First-principles data

| compound | symmetry | system | method | remark | result | experiment |
|---|---|---|---|---|---|---|
| HfTiSi₂O₈ | #8 | neutral vacancy on the O sublattice (V(O)) (site 3 of 8), 36-atom cell | HSE06 | doubtful: differences from other cells or methods may come from unequal k-meshes, smearings or other settings | largest atomic spin magnetic moment 0.752 μB | - |
| Mg2Ir3Sb | P-3m1 | (10-10) surface, 15.3 Å film | r²SCAN | - | work function φ 4.2 eV | - |
| CaRu4Sn6 | I-42m | (001) surface, 4.9 Å film | LDA | doubtful | electronic density of states near the Fermi level (within about 0.2 eV) 1.194 states/eV per atom | - |
| calcium iodide | #166 | Se dopant on an I site (Se(I)), 1 in 24 | r2SCAN+D3(BJ) | - | calculated maximum bandgap in the neighbourhood of the Fermi energy 3.076 eV; calculated energy gap between occupied and unoccupied states 0.823 eV | undoped CaI2 (P-3m1): band gap = 6.0 eV |
| PuGa₂ | #227 | - | r²SCAN | - | magnetic moment per atom 1.9 μB per atom | - |
| (110) Ir₃Ni surface | #123 | 3.8 Å film | r2SCAN+rVV10 | - | work function φ 5.6 eV | - |
| Al5As3Sb2 | R3m | neutral As-on-Al antisite (site 5 of 5), 40-atom cell | HSE06 | - | calculated maximum bandgap in the neighbourhood of the Fermi energy 0.541 eV; calculated energy gap between occupied and unoccupied states 0.541 eV | - |
| La2Mg5Si3 | P4mm | - | SCAN+rVV10 | - | electronic density of states near the Fermi level (within about 0.4 eV) 0.383 states/eV per atom | - |
| hafnium pentatelluride | - | neutral Hf antisite on the Te site (Hf(Te)) (site 5 of 5) in a sheet, 30-atom cell, Hf-rich | PBEsol | doubtful: a label or description may not fit the structure that was computed | formation energy E_f -0.5 eV | - |
| FrK₂As | #225 | Se dopant on an As site (Se(As)), 1 in 8 | r²SCAN | doubtful | energy of substitution -0.7 eV | - |
| (112̄0) RbY₂TlS₄ surface | #187 | 4.0 Å film | HISS | doubtful: it includes the strain energy of another functional's geometry | E_surf 0.5 J/m² | - |
| MgNiO₂ | #47 | Mn dopant on a Ni site (Mn(Ni)), 1 in 8 | PBEsol | - | net magnetic moment of the simulation cell (spin only) 3 μB; largest atomic spin magnetic moment 3.764 μB | - |
| SmRhSi3 | I4mm | - | r²SCAN | - | electronic density of states near the Fermi level (within about 0.4 eV) 1.120 states/eV per atom; spin polarisation near the Fermi level 73.97 % | - |
| LaTaN₂O | #26 | - | r2SCAN+D3(BJ) | - | V/N 13 A^3/atom | - |
| ScIn₂Se₄ | #166 | - | r2SCAN+D3(BJ) | - | V/N 27 A^3/atom | - |
| CoAsTe | P213 | (001) surface, 14.8 Å film | SCAN+rVV10 | doubtful: it includes the strain energy of another functional's geometry | E_surf 1.1 J/m² | - |
| MgCdTe₂ | #26 | - | BLYP+D3(BJ) | - | calculated band-gap energy 1.6 eV | - |
| CoPt2Al4 | R-3m | (0001) surface, 20.3 Å film | r²SCAN | - | ⟨dNN⟩ 2.521 Å; z_max − z_min of the slab's atomic positions 18.45 Å; shortest interatomic contact 2.492 Å | - |
| (110) MgCu₂SiS₂Se₂ surface | #42 | 13.8 Å film | HSE06 | - | calculated band-gap energy 2.2 eV | - |
| (010) RbKAu₂ surface | #38 | 14.1 Å film | r²SCAN | - | E_surf 0.4 J/m² | - |
| Cs₂BaCdHgS₄ | #8 | - | PET-OMAD-S (machine-learned potential) | - | heat of formation -1.1 eV atom⁻¹ | - |
| GeSi₃C₃Sn | #156 | neutral Ge self-interstitial (Geᵢ), 48-atom cell | r²SCAN | doubtful: the cells may differ in a second way, such as a distortion that only some of them made, so their differences needn't come from the stated change | maximum host-atom displacement Δr_max 1.944 Å | - |
| (101) Ba₉In₄ surface | #87 | 16.2 Å film | r²SCAN | - | E_surf 0.4 J/m² | - |
| (100) Cu₂InSn surface | #59 | 8.2 Å film | HSE06 | - | work function φ 4.4 eV | - |